Simulation summary

crystal; system; theory; remark; N 1s binding energy (referenced to the vacuum level of the adsorbate-free surface, calibrated to one measured line) [eV]
hydroxylated monoclinic ZrO₂(-111) surface (4.5 bridging OH/nm²); "N atom (in C6H16HfN2; bonded to 2 C and Hf, and to Zr of the surface) of the adsorbed product of the step O-H* + O-Hf(NEtMe)3* → (O)2Hf(NEtMe)2* + HNEtMe (earlier: Hf(NEtMe)4 binds at O-H and loses NEtMe as HNEtMe), adsorption density 0.75 nm⁻²"; PBEsol ΔSCF on r²SCAN+rVV10 geometries; "its lab check passed, but had no case like this; the product may have lower forms"; 402.64